Computed values

Calculations on Ga4ZnCdO8 [F-43m, #216] (+2% uniaxial strain parallel to [001]) with PET-OMAD-S (machine-learned potential) yield an energy relative to the unstrained cell of 1.474 meV/atom and a uniaxial stress, positive in tension of 2.086 GPa. With PBEsol, we obtain for CsCl-type rubidium iodide (-2% (001) biaxial strain) an energy relative to the unstrained cell of 4.074 meV/atom and a mean in-plane stress, positive in tension of -0.731 GPa. With PET-OMat-S (machine-learned potential), we obtain for PdRbCsIBr5 [Imm2, #44] (shear strain of +1.5% between the [010] and [100] directions) an energy relative to the unstrained cell of 0.115 meV/atom and a shear stress of 0.067 GPa. Calculations on AlInGa6N8 [P-42m, #111] (-0.5% (001) biaxial strain) with PBEsol yield an energy relative to the unstrained cell of 0.484 meV/atom and a mean in-plane stress, positive in tension of -1.164 GPa. Calculations on CoFe [Cmmm] (-3% biaxial strain in the (001) plane, other dimensions held) with EAM (force field) yield an energy relative to the unstrained cell of 31.03 meV/atom and a mean in-plane stress, positive in tension of -15.83 GPa. With LDA, we obtain for PtZrS4 [P2/m, #10] (-3% (100) biaxial strain) an energy relative to the unstrained cell of 17.37 meV/atom and a mean in-plane stress, positive in tension of -5.098 GPa. With PET-OMAD-S (machine-learned potential), we obtain for ordered Zn0.5Cd0.5O [Cm, #8] (+1% (010) biaxial strain) an energy relative to the unstrained cell of 1.150 meV/atom and a mean in-plane stress, positive in tension of 1.369 GPa. With PBE, we obtain for WTiO5 [Pmn21, #31] (shear strain of +2.25% between the [010] and [100] directions) an energy relative to the unstrained cell of 1.161 meV/atom and a shear stress of 1.220 GPa.